AgBiTe₂ (silver bismuth ditelluride) (P2₁/m) was studied in r²SCAN+rVV10, where its theoretical density equals 7.56 g/cm^3 and its cohesive energy equals 2.85 eV per atom. Measurements on AgBiTe2 (phase not stated) find a density of 8.14 g/cm³ (X-ray density). Within r²SCAN+rVV10, Ba2CuO2Cl (R-3m) is found to have a theoretical density of 4.56 g/cm^3, a signed distance to the hull of all other phases (positive above) of -11 meV/atom and a cohesive energy of 4.98 eV per atom. Within r²SCAN, RbKSrWO₅ (P4/nmm) is found to have a theoretical density of 5.18 g/cm^3, a signed distance to the hull of all other phases (positive above) of 42 meV/atom and a cohesive energy of 5.31 eV per atom. Within r²SCAN+U, Ba₃MnNb₂O₉ (barium manganese niobate) (P3̄m1) is found to have a theoretical density of 6.27 g/cm^3 and a signed distance to the hull of all other phases (positive above) of -59 meV/atom. Experiment gives Ba3MnNb2O9 (P-3m1) a density of 6.337 g/cm³ (perovskite, theoretical density from lattice constants). LiCa2LuO4 (Fmm2) was studied in r²SCAN, where its theoretical density equals 5.27 g/cm^3, its signed distance to the hull of all other phases (positive above) equals 36 meV/atom and its cohesive energy equals 5.84 eV per atom. CsAu₂F₇ (C2/c) was studied in r²SCAN, where its theoretical density equals 5.80 g/cm^3, its signed distance to the hull of all other phases (positive above) equals -5 meV/atom and its cohesive energy equals 3.01 eV per atom. β-Ge3N4 (P63/m) was studied in r²SCAN, where its theoretical density equals 5.27 g/cm^3, its signed distance to the hull of all other phases (positive above) equals -155 meV/atom and its cohesive energy equals 4.56 eV per atom. As measured, Ge3N4 (rhombohedral, R-3) has a density of 5.25 g/cm³ (pycnometry). SrTiN2 (P4/nmm) was studied in r²SCAN, where its theoretical density equals 4.68 g/cm^3 and its cohesive energy equals 5.62 eV per atom.